{"formula": "alpha-Al2O3", "sg": "R-3c", "case": "Hf on Al's site next to a vacancy of O, charge -3, atom: Hf with 5 O at 2.10 to 2.35 Å and 3 Al at 2.51 to 2.56 Å, part of the defect", "xc": "PBEsol ΔSCF on r2SCAN geometries", "remark": "such values missed their lab check, which had only other elements; the frozen core may make Hf's shifts 10 to 20% too large", "Hf 4f core-level binding energy shift relative to substitutional Hf on the Al site in charge state +1 [eV]": -5.69}
{"formula": "β-Si3N4(0001) with 6.0 OH and 6.0 NH per nm²", "case": "band of the bend of NH bonded to two Si (mixed with the antisymmetric Si-N stretch of NH bonded to two Si; one mode per cell) at the reacting site after the step O-H* + Hf(NMe2)4 → O-Hf(NMe2)3* + HNMe2, 1.5 nm² cell", "xc": "PBEsol", "remark": "not checked against measurements; the product may have lower forms", "surface-normal component of the infrared intensity per cell [km/mol]": 3.1}
{"formula": "gaseous Mo(SiCl3)I3", "xc": "r2SCAN-D4//ωB97X-D3(BJ)", "remark": "the singlet is spin-contaminated, so the true gap may be twice this", "S–T gap (E_singlet − E_triplet) [kJ mol⁻¹]": 34.7}
{"formula": "monoclinic HfO2(010) between Mo(110) electrodes with 5.6 more O per nm²", "case": "O atom (bonded to 2 Hf at 2.08 Å and 2 Mo at 2.27 to 2.41 Å; 2.4 Å from the defect's centre; 1.9 Å into the monoclinic HfO2(010) from the electrode's outer plane) at an O vacancy (4.3 Å into the monoclinic HfO2(010) from the electrode's outer plane) in a stack", "xc": "PBEsol ΔSCF on r2SCAN geometries", "remark": "atoms' shifts narrowly missed their lab check; one small model of the interface; a lower structure may be missing; the shift's zero is unsure by a few tenths of an eV", "O 1s core-level shift relative to the mean binding energy 3 to 5.5 Å from the metal in defect-free monoclinic HfO2(010) [eV]": -0.16, "O 1s ΔBE, initial-state part (ref. mean line 3–5.5 Å from the metal in defect-free m-HfO2(010)) [eV]": 0.53, "core-hole screening contribution to the O 1s BE shift, referenced to the average over sites 3–5.5 Å from the metal in defect-free m-HfO2(010) [eV]": -0.69}
{"formula": "SiH2I2* dissociation into SiH2I* and I* on Si-terminated NiSi2(111) with 15.6 preadsorbed Ni atoms per nm²", "case": "periodic surface cell of 1.15 square nanometres", "xc": "r2SCAN+rVV10//rev-vdW-DF2", "remark": "the same calculation in rev-vdW-DF2 missed its lab check on clean surfaces' barriers; it binds differently on the clean surface", "ETS(covered) − ETS(clean), both relative to the gas phase [eV]": -2.83}
{"formula": "bare InAs(110)", "case": "N atom (in NH2; bonded to 2 H, and to In of the surface) of the adsorbed product of the step NH3 → NH2* + H* (NH3 dissociates at a bond to H), coverage 0.64 per nm²", "xc": "PBEsol ΔSCF on r2SCAN+rVV10 geometries", "remark": "not checked against measurements; the product may have lower forms", "N 1s XPS peak shift in binding energy, referenced to N with 3 bonded H neighbours in NH3 vapour [eV]": -3.99}
{"formula": "O-doped InSb (F-43m, 2.3×10²⁰ cm⁻³, 1.56% of Sb sites substituted)", "case": "ordered neutral dopants, r2SCAN+rVV10 lattice parameters of the pristine host, spin-orbit coupling neglected", "xc": "LAK on r2SCAN geometries", "remark": "not checked against measurements; one dopant per cell can't show mixed charge states", "number of itinerant carriers in the host bands per dopant": 0.00}
{"formula": "wurtzite AlN", "sg": "P63mc", "case": "Hf on Al's site next to Zr on Al's site, charge +1, spin 1/2, about C1 symmetry, nucleus: Al with 4 N at 1.88 to 1.90 Å, 5.43 Å from the atom with the most spin, mean of 2 alike", "xc": "r2SCAN on HSE06 geometries", "remark": "the isotropic part lacks core polarization", "isotropic ²⁷Al HFCC [MHz]": 13.8, "axial part b of the aluminum-27 hyperfine interaction (A∥ = A_iso + 2b) [MHz]": 0.77}
{"formula": "RuSi", "sg": "Pm-3m", "case": "under a constant hydrostatic pressure of 4 GPa, in shear on (110) along [001], other stresses relaxed, stress and strain counted from the hydrostatic state", "xc": "RPBE", "true shear stress at a shear strain of 1.4% [GPa]": 1.00, "true shear stress at a shear strain of 3.5% [GPa]": 2.68, "true shear stress at a shear strain of 7% [GPa]": 5.81, "true shear stress at a shear strain of 10.5% [GPa]": 8.95}
{"formula": "fluorinated monoclinic HfO2(001) with 7.6 bridging F/nm², after adsorption of 3.8 HF/nm²", "case": "removal of one surface atom as H2O(g), in-plane supercell area: 1.05 nm2", "xc": "r2SCAN+rVV10", "remark": "not checked against measurements; an upper bound; the starting surface has a lower form", "energy required for removal at the least strongly held site found, any ligands being taken from the surface [eV]": 2.02}
{"formula": "Nb diffusion along the (11-21)[1-100] symmetric tilt grain boundary in hcp Ru", "xc": "RPBE", "remark": "the same calculation in r2SCAN missed its lab check", "segregation energy referenced to the solute's lowest-energy site in bulk Ru (negative values favor segregation) [eV]": -0.32}
{"formula": "bare β-Ga2O3(010)", "case": "C atom (bonded to H and 2 C; one of 3 alike) of intact adsorbed pyridine, coverage 0.73 per nm²", "xc": "r2SCAN+rVV10", "remark": "the surface is metastable, as it has a lower form", "C–H bond length [angstrom]": 1.08, "d_min(C–C) [angstrom]": 1.38, "longest C–C bond [angstrom]": 1.39, "height above the topmost non-hydrogen atom of the adsorbate-free surface [angstrom]": 2.7}
{"formula": "TiAl", "sg": "P4/mmm", "case": "V_Al–Cl complex, Cl coordinated by 4 Ti and 4 Al", "xc": "RPBE on rescaled r2SCAN geometries", "remark": "not checked against measurements; run without spin, though r2SCAN would give the crystal moments", "Eb of interstitial Cl to the vacancy (no ZPE, Eb > 0 for attraction) [eV]": 3.24, "Eb(Cl–vacancy) for interstitial Cl (positive = bound, incl. r²SCAN ZPE) [eV]": 3.26}
{"formula": "polar Pca2₁ phase of Hf0.5Zr0.5O2 with 12.5 cat.% Ga and compensating vacancies on 3.12% of O sites", "case": "(111) layer under equibiaxial strain of +2%, one Hf14Zr14Ga4O62 special quasi-random cell, domain-wall-free switching through Pbcm with oxygen displaced across the cation layers", "xc": "r2SCAN+rVV10", "remark": "the polar phase is strongly distorted; includes an atom's hop to another site", "volume per cation site at the transition state [Å³]": 33.38, "calculated bandgap energy (at the transition state) [eV]": 4.06}
{"formula": "layered hexagonal phase of AlN containing strontium at 8.33% and titanium at 8.33% of the cation sites, constrained to stay flat", "case": "no applied stress, one SQS realization with cell contents Al40Sr4Ti4N48", "xc": "LDA", "remark": "not checked against measurements", "total energy relative to the wurtzite structure [meV per formula unit]": 214.1}
{"formula": "the reaction CH3OH* → CH2OH* + H* on Mo(110) precovered with 10.7 O per nm²", "case": "1.12 nm² cell", "xc": "harmonic transition-state theory on RPBE//rev-vdW-DF2", "remark": "the layer rearranges into a lower form than its reference; the layer has a lower arrangement that the search missed", "log10 of the reverse rate coefficient in s⁻¹ per surface site at 300 °C, for unit coverages of the reacting species": 4.3}
{"formula": "the aqueous cleavage of the Si-O bond of Si(OH)3-OSi(NH2)3 (a cluster model of silicon oxynitride) by water", "case": "3 further explicit waters, in pure water, associative path", "xc": "LC-ωPBE-D3(BJ)/SMD//B3LYP-D4", "remark": "this method missed its lab check", "Gibbs energy of activation at 25 °C taken as the largest increase from the reactants or any preceding minimum [kJ mol⁻¹]": 71.9, "log10 of the reaction rate per bond in 1/s from the Eyring equation for pure water at 25 °C": 0.2}
{"formula": "Nb4N3", "sg": "I4/mmm", "case": "diffusion of interstitial hydrogen, at the highest-energy saddle point for 3D diffusion, H coordinated by 1 N", "xc": "r2SCAN", "shortest H-N interatomic distance [angstrom]": 1.04, "H offset from the nearest ideal N position [angstrom]": 1.01, "H jump distance [angstrom]": 5.35}
{"formula": "a-In–Ga–Zn–O with cation ratio In:Ga:Zn = 5:1:3", "case": "O atom (bonded to 3 In and 1 Zn; 2.68 Å from the defect) at an O vacancy with one H 3.7 Å away (charge +1; as H on metal; the missing O was bonded to 3 In and 1 Zn; the metals nearest to the vacant site are Zn at 1.6 Å, In at 2.1 Å, In at 2.6 Å, Zn at 3.0 Å and In at 3.0 Å)", "xc": "LAK on r2SCAN geometries", "remark": "such values missed their lab check; a learned potential made the glass", "¹⁷O quadrupole coupling C_Q (eQV_zz/h) [MHz]": 1.61}
{"formula": "V-substituted anatase TiO2 with 4 of the Ti atoms replaced and 1 removed in every 12 formula units", "case": "most stable of the configurations tested, unstressed, P1 space group, axes in the ideal anatase setting with a ≤ b", "xc": "r2SCAN+rVV10", "remark": "not checked against measurements; includes local shifts around the defects", "mean polar off-centring of titanium along the a axis [angstrom]": 0.009, "b component of the average Ti polar displacement [angstrom]": 0.006, "mean polar displacement Δ_Ti along c [angstrom]": 0.011}
{"formula": "*AlCl3 → *AlCl2 + *Cl over Rh(100)", "xc": "r2SCAN+rVV10//rev-vdW-DF2", "remark": "the same calculation in rev-vdW-DF2 missed its lab check; it probably has a faster way to split", "Ea from the adsorbed reactant [eV]": 0.11, "transition-state energy relative to the gas-phase reactant [eV]": -2.72}
{"formula": "a-InGaO (In:Ga = 1:2)", "case": "O atom (bonded to 4 In; to 3 In without the defect; 3.28 Å from the defect) at an O vacancy (charge +2; the missing O was bonded to 2 In and 1 Ga; nearest metals Ga at 2.2 Å, In at 2.5 Å, Ga at 2.5 Å, In at 2.9 Å and In at 3.5 Å)", "xc": "r2SCAN", "remark": "such values missed their lab check; a learned potential made the glass", "¹⁷O quadrupole coupling C_Q (eQV_zz/h) [MHz]": -3.36, "quadrupolar asymmetry parameter ηQ": 0.54}
{"formula": "cubic Y2O3", "sg": "Ia-3", "case": "F on O's site next to Ge on Y's site, charge -1, spin 1/2, on the Y site with 6 O at a mean 2.28 Å, about C1 symmetry, nucleus: O with 1 Ge at 1.89 Å and 3 Y at 2.25 to 2.40 Å, 1.89 Å from the atom with the most spin", "xc": "HSE06", "¹⁷O A-tensor eigenvalue of smallest magnitude [MHz]": 3.90, "¹⁷O HFC principal value Aii (second largest in magnitude) [MHz]": 4.12, "¹⁷O HFC principal value Aii (greatest in magnitude) [MHz]": -15.9, "A_iso^core(¹⁷O) [MHz]": 4.56}
{"formula": "low-cristobalite SiO2(101) (single-silanol coverage: 4.9 nm⁻²)", "case": "band of the symmetric C-H stretch of CH3 bonded to N (6 modes per cell) at the reacting site after the step O-H* + HfCp(NMe2)3 → O-Hf(NMe2)3* + CpH, slab model with a cell area of 1.6 nm²", "xc": "rev-vdW-DF2", "remark": "not checked against measurements; the product may have lower forms", "surface-normal component of the infrared intensity per cell [km/mol]": 110}